DFT results

Calculations on a Bi-on-Ba antisite (Bi$_\text{Ba}$) in BaBi$_2$B$_4$O$_{10}$ (P2$_1$/c) with DD-RSH-CAM (remark: further charges may be stable) yield a trap level E$_t$ − E$_v$ (+/0) of 3.91 eV and a trap depth E$_c$ − E$_t$ (+/0) of 1.98 eV.

Calculations on a Co-on-Nb substitution (Co$_\text{Nb}$) in AgNb$_3$O$_8$ (Ibam) (8j site at (0.24, 0.23, 0)) with HSE06 (remark: further charges may be stable) yield a trap level E$_t$ − E$_v$ (0/−) of 0.13 eV, a trap depth E$_c$ − E$_t$ (0/−) of 2.91 eV, a trap level E$_t$ − E$_v$ (−/2−) of 0.49 eV, a trap depth E$_c$ − E$_t$ (−/2−) of 2.55 eV, a trap level E$_t$ − E$_v$ (2−/3−) of 1.59 eV and a trap depth E$_c$ − E$_t$ (2−/3−) of 1.45 eV.

With HSE06, we obtain for the Be–Zn complex (Be$_\text{In}$–Zn$_\text{In}$) in indium phosphide (remark: the host may rearrange around Be_In–Zn_In(0)) a trap level E$_t$ − E$_v$ (0/2−) of 0.39 eV and a trap depth E$_c$ − E$_t$ (0/2−) of 0.96 eV.

With r²SCAN with HSE06 band edges, we obtain for a S-on-O substitution (S$_\text{O}$) in AgMoO$_2$(PO$_4$) (P2$_1$/c) (site multiplicity 4, Wyckoff letter e, coordinates 0.04 0.16 0.76) a trap level E$_t$ − E$_v$ (4+/3+) of 0.38 eV, a trap depth E$_c$ − E$_t$ (4+/3+) of 2.98 eV, a trap level E$_t$ − E$_v$ (+/0) of 1.12 eV and a trap depth E$_c$ − E$_t$ (+/0) of 2.23 eV.

With DD-RSH-CAM, we obtain for Sc on Hf's site in HfI4 (C2/c) (remark: further charges may be stable) a trap level E$_t$ − E$_v$ (+/0) of 0.62 eV, a trap depth E$_c$ − E$_t$ (+/0) of 2.96 eV, a trap level E$_t$ − E$_v$ (0/−) of 1.18 eV and a trap depth E$_c$ − E$_t$ (0/−) of 2.40 eV.

With PBE0, we obtain for the B–Ga complex (B$_\text{Mg}$–Ga$_\text{Mg}$) in magnesium oxide (remark: B_Mg–Ga_Mg(-2) has rearranged away from the named sites) a trap level E$_t$ − E$_v$ (0/2−) of 6.20 eV.

Calculations on a Se vacancy defect (Vac$_\text{Se}$) in CdInPSe (R3m) with HSE06 yield a trap level E$_t$ − E$_v$ (2+/0) of 0.86 eV and a trap depth E$_c$ − E$_t$ (2+/0) of 0.50 eV.

Calculations on H in an interstitial position (H$_\text{i}$) in triclinic silver dimolybdate with DD-RSH-CAM (remark: further charges may be stable) yield a trap level E$_t$ − E$_v$ (+/0) of 2.79 eV and a trap depth E$_c$ − E$_t$ (+/0) of 1.28 eV.

Calculations on a Sr-on-Ag substitution (Sr$_\text{Ag}$) in AgCuCdSiTe$_4$ (I$\bar{4}$) with DD-RSH-CAM yield a trap level E$_t$ − E$_v$ (+/0) of 1.37 eV and a trap depth E$_c$ − E$_t$ (+/0) of 0.01 eV.

With r²SCAN+rVV10 with HSE06 band edges, we obtain for Ag on In's site in AgInTe2 (I-42d) a trap level E$_t$ − E$_v$ (0/−) of 0.12 eV, a trap depth E$_c$ − E$_t$ (0/−) of 0.87 eV, a trap level E$_t$ − E$_v$ (−/2−) of 0.44 eV and a trap depth E$_c$ − E$_t$ (−/2−) of 0.55 eV.

With r²SCAN+rVV10 with HSE06 band edges, we obtain for a F-on-O substitution (F$_\text{O}$) in C$_8$H$_{13}$CdCl$_2$N$_5$O$_4$ (P$\bar{1}$) (on the 2i (0.22, 0.92, 0.41) site) (remark: further charges may be stable) a trap level E$_t$ − E$_v$ (+/−) of 2.17 eV and a trap depth E$_c$ − E$_t$ (+/−) of 2.28 eV.

Calculations on a Ti self-interstitial (Ti$_\text{i}$) in PbTi$_3$O$_7$ (P2$_1$/m) with HSE06 yield a trap level E$_t$ − E$_v$ (4+/3+) of 2.74 eV, a trap depth E$_c$ − E$_t$ (4+/3+) of 0.57 eV, a trap level E$_t$ − E$_v$ (3+/2+) of 3.17 eV and a trap depth E$_c$ − E$_t$ (3+/2+) of 0.14 eV.

With HSE06, we obtain for the W–vacancy complex (W$_\text{Hf}$–Vac$_\text{O}$) in monoclinic hafnium oxide (remark: some electrons of W_Hf–v_O(-3) may be the host's own) a trap level E$_t$ − E$_v$ (2−/3−) of 4.99 eV and a trap depth E$_c$ − E$_t$ (2−/3−) of 0.70 eV.

With r²SCAN with HSE06 band edges, we obtain for an Al-on-Zn substitution (Al$_\text{Zn}$) in ordered inverse spinel zinc orthotitanate (position 4a, x/a = 0, y/b = 0.24, z/c = 0) (remark: further charges may be stable) a trap level E$_t$ − E$_v$ (+/0) of 3.54 eV and a trap depth E$_c$ − E$_t$ (+/0) of 0.62 eV.

Calculations on interstitial Cu in PtS (P42/m) with r²SCAN with HSE06 band edges yield a trap level E$_t$ − E$_v$ (+/0) of 1.21 eV and a trap depth E$_c$ − E$_t$ (+/0) of 0.04 eV.

With r²SCAN with HSE06 band edges, we obtain for an Al vacancy defect (Vac$_\text{Al}$) in ordered AlSb$_{0.125}$As$_{0.875}$ (F$\bar{4}$3m) (site multiplicity 16, Wyckoff letter e, coordinates 0.13 0.13 0.13) (remark: further charges may be stable) a trap level E$_t$ − E$_v$ (3+/+) of 0.33 eV, a trap depth E$_c$ − E$_t$ (3+/+) of 1.33 eV, a trap level E$_t$ − E$_v$ (+/−) of 0.75 eV, a trap depth E$_c$ − E$_t$ (+/−) of 0.91 eV, a trap level E$_t$ − E$_v$ (−/2−) of 1.04 eV and a trap depth E$_c$ − E$_t$ (−/2−) of 0.61 eV.

With HSE06, we obtain for an In-on-Si substitution (In$_\text{Si}$) in 3C-silicon carbide (remark: further charges may be stable) a trap level E$_t$ − E$_v$ (0/−) of 0.62 eV and a trap depth E$_c$ − E$_t$ (0/−) of 1.60 eV.

Calculations on H in an interstitial position (H$_\text{i}$) in B3 magnesium telluride with r²SCAN+rVV10 with HSE06 band edges yield a trap level E$_t$ − E$_v$ (+/−) of 1.46 eV and a trap depth E$_c$ − E$_t$ (+/−) of 1.87 eV.

With r²SCAN with HSE06 band edges, we obtain for a Ca-on-Al antisite (Ca$_\text{Al}$) in monocalcium aluminate-II (site multiplicity 4, Wyckoff letter e, coordinates 0.3 0.1 0.89) a trap level E$_t$ − E$_v$ (+/−) of 1.90 eV and a trap depth E$_c$ − E$_t$ (+/−) of 4.36 eV.

Calculations on the F–N complex (F$_\text{O}$–N$_\text{O}$) in IGZO (P2/m) (ordered alloy) with r2SCAN (remark: F_O–N_O(+4) may not be converged) yield a trap level E$_t$ − E$_v$ (4+/3+) of -0.68 eV.

Calculations on a S self-interstitial (S$_\text{i}$) in KCuS (Pnma) with DD-RSH-CAM (remark: further charges may be stable) yield a trap level E$_t$ − E$_v$ (0/−) of 2.10 eV, a trap depth E$_c$ − E$_t$ (0/−) of 2.56 eV, a trap level E$_t$ − E$_v$ (−/2−) of 3.94 eV and a trap depth E$_c$ − E$_t$ (−/2−) of 0.72 eV.

Calculations on a S-on-Cl substitution (S$_\text{Cl}$) in RbZn(HSeO$_3$)$_2$Cl (P2/c) with r²SCAN with HSE06 band edges yield a trap level E$_t$ − E$_v$ (+/0) of 0.64 eV, a trap depth E$_c$ − E$_t$ (+/0) of 5.26 eV, a trap level E$_t$ − E$_v$ (0/−) of 2.82 eV and a trap depth E$_c$ − E$_t$ (0/−) of 3.08 eV.

Calculations on a F vacancy defect (Vac$_\text{F}$) in gallium fluoride (R$\bar{3}$c) with DD-RSH-CAM yield a trap level E$_t$ − E$_v$ (+/−) of 9.38 eV and a trap depth E$_c$ − E$_t$ (+/−) of 2.70 eV.

With HSE06, we obtain for a Sb-on-Sn substitution (Sb$_\text{Sn}$) in wurtz-stannite Li$_2$CdSnS$_4$ (remark: further charges may be stable) a trap level E$_t$ − E$_v$ (+/−) of 2.17 eV and a trap depth E$_c$ − E$_t$ (+/−) of 0.89 eV.